Computed values

compound	symmetry	case	functional	remark	result
cubic CoSi2 (cobalt disilicide)	Fm-3m	iridium diffusing by the vacancy mechanism, on Co's site, paired with a vacancy of Co	optB86b-vdW on r²SCAN geometries	the same calculation in r2SCAN missed its lab check; an upper bound	activation energy of diffusion at a fixed vacancy concentration 2.27 eV
reaction Ru(CH3)Cp(CO)2* → Ru(CH3)(CO)2* + (Cp)* on Ru(0001) precovered with 10.1 H per nm²	-	1.59 nm² cell	rev-vdW-DF2	this method missed its lab check on clean surfaces' barriers; the search may have missed a lower arrangement of the layer; DFT didn't follow the whole path	activation energy from the adsorbed reactant 0.76 eV; transition-state level on the energy profile, with the gas-phase reactant as zero -1.74 eV
monoclinic zirconium oxide	-	lanthanum-scandium pair (La_Zr–Sc_Zr), charge -1, spin 1/2, about C1 symmetry, nucleus: La with 7 O at 2.25 to 2.48 Å, part of the defect, 2.37 Å from the atom with the most spin	HSE06	this charge is never the stable one; the isotropic part lacks core polarization	A_iso(¹³⁹La) 131 MHz; axial component T of the ¹³⁹La A-tensor (A∥ = a_iso + 2T) 34.6 MHz
bare MgO(100)	-	N atom (bonded to 2 C and Si, and to Mg of the surface; one of 2 alike) of intact adsorbed SiH2(NEt2)2, coverage 0.57 per nm²	HSE06 ΔSCF on r²SCAN+rVV10 geometries	its lab check passed, but had no case like this	binding energy Eb of the nitrogen 1s level with respect to the vacuum level of the surface without adsorbates (calibrated to one measured line) 402.69 eV
the gas-phase dissociative ionization e⁻ + Zr(NMe2)(OH)3 → Zr(NMe2)(OH)2 + OH⁺ + 2 e⁻	-	-	CCSD(T)//ωB97X-D3(BJ)	not checked against measurements	thermochemical reaction threshold ΔE(0 K) 18.28 eV
near-interface Ge dangling bond backed by three Ge, GeO2 on Ge(111)	-	1.0 Å into the Ge from interface 1, total charge 0, reaction: Ge• + H2 → Ge-H + H	RPBE	one path at one site in one model; the released atom ends up bonded, not free; may include a change elsewhere in the stack; the reactants have a lower arrangement; not checked against measurements	EIS relative to neutral DB + H2(g) 0.72 eV
a-InZnO (In:Zn = 1:5)	-	O atom (bonded to 2 In and 3 Zn; 3.84 Å from the defect) at an O vacancy holding one H (charge -1; as H on metal; the missing O was bonded to 2 In and 2 Zn; nearest metals Zn at 1.8 Å, In at 2.3 Å, In at 2.4 Å, Zn at 2.7 Å and Zn at 3.6 Å)	r2SCAN	not checked against measurements; a learned potential made the glass; it may ionize in a larger cell; metals trap two of the electrons, and in HSE06 such forms are almost never as stable as charge +1; without the cell's charged background, about 0.2 eV higher per unit of positive charge; with the core hole its sign may differ	O 1s XPS binding energy shift (initial-state approximation) referenced to the mean of all O sites in the defect-free film 0.05 eV; O 1s BE shift (initial state only, same atom, defective minus pristine) -0.26 eV
In-Ga-Zn oxide (amorphous, 1:4:1 metal atomic ratio)	-	O atom (bonded to 3 Ga; 2.86 Å from the defect) at interstitial H (charge -1; as H on metal; nearest metals Ga at 1.6 Å, Zn at 1.8 Å, Ga at 2.8 Å, Ga at 2.9 Å and Ga at 3.0 Å)	HSE06 on r²SCAN geometries	such values missed their lab check; a learned potential made the glass; usually not the lowest form at this charge	¹⁷O quadrupolar coupling constant C_Q 5.70 MHz
bare (110)-oriented RuAl surface	-	ordered monolayer of the carboxylic acid C13H10O2 (R-COOH → RCOO* + ½ H2, R = biphenyl-4-yl), 3.99 molecules per nm², 2 per cell	rev-vdW-DF2	r2SCAN+rVV10's magnetism here may be an artefact	mean number of surface anchoring bonds 2 per molecule; average distance from the adsorbate's O to the surface Ru atoms it is bonded to 2.10 angstrom
a-InZnO (In:Zn = 5:1)	-	In atom (with a share of the trapped electrons; neighbours O at 2.10, 2.13 and 2.21 Å; nearest metal Zn at 3.01 Å; 2.43 Å from the defect) at interstitial H (charge -1; as a hydroxyl; nearest metals In at 2.4 Å, In at 2.7 Å, In at 2.8 Å, In at 2.8 Å and Zn at 3.2 Å)	r2SCAN	such values missed their lab check, which had only other elements; a learned potential made the glass; it may ionize in a larger cell; metals trap two of the electrons, and in HSE06 such forms are almost never as stable as charge +1; includes a lasting rearrangement of the glass	quadrupole coupling constant C_Q of ¹¹⁵In -304 MHz; asymmetry parameter of the nuclear quadrupole interaction 0.79
clean (0001) surface of cobalt	-	C atom (bonded to H and 2 C, and to 2 Co of the surface; one of 2 alike) of intact adsorbed thiophene, coverage 1.19 per nm²	r²SCAN ΔSCF on r²SCAN+rVV10 geometries	its lab check passed, but had no case like this; at best metastable, as a reacted form is lower	EB(C 1s) (EF = 0, calibrated to one experimental line) 284.60 eV
surface reaction HCOOH_ads → CHOH_ads + O_ads on single-crystal Ir(100)	-	-	optB88-vdW//rev-vdW-DF2	the same calculation in rev-vdW-DF2 missed its lab check	activation energy from the adsorbed reactant 0.59 eV; transition-state level on the energy profile, with the gas-phase reactant as zero -0.28 eV